DFT results

Formula & Space group & Theory & Result \\
\hline
Sc$_3$IrZn$_3$Ge$_2$ & P$\bar{6}$2m, #189 & r2SCAN & electrons per atom (filled shells, Ge 4s) 1.5; band centre from the Fermi level (filled shells, Ge 4s) -8.96 eV; electrons per atom (filled shells, Ge 4p) 3.7; band centre from the Fermi level (filled shells, Ge 4p) -2.77 eV \\
Zr$_2$PtGa$_2$ & P4/mbm, #127 & r2SCAN & volume 17.8 Å³ per atom \\